First-principles data

[r2SCANh] SrZnO2 in Pnma: magnetic moment = 0.00 μB per atom
[r2SCANh] mullite-type Bi₂Fe₄O₉: magnetic moment = 0.00 μB per atom
[r2SCAN] BaMgF₄ in Cmc2₁, orthorhombic: magnetic moment = 0.00 μB per atom
[r2SCAN] Zr4FeRh in I422: magnetic moment = 0.37 μB per atom
[r2SCAN+rVV10] BaTe3 in P-421m: magnetic moment = 0.00 μB per atom
[r2SCAN+rVV10] Sc₂SnN in P6₃/mmc, hexagonal: magnetic moment = 0.00 μB per atom
[r2SCAN] La₃Al₂O₇ in I4/mmm, tetragonal: magnetic moment = 0.00 μB per atom
[r2SCAN] YPo in Fm-3m: magnetic moment = 0.00 μB per atom
[HSE06] In₃AlP₄ in P4̄3m, cubic: magnetic moment = 0.00 μB per atom
[r2SCAN] Rh₂FeGe in I4/mmm, tetragonal: magnetic moment = 1.03 μB per atom [lab value: Rh2FeGe (phase not stated): saturation moment per atom = 0.547 μB (77 K, in 3 kOe)]
[HSE06] wurtzite-stannite Cu₂ZnSiSe₄: magnetic moment = 0.00 μB per atom
[r2SCAN] Ca₂HfO₄ in Pbam, orthorhombic: magnetic moment = 0.00 μB per atom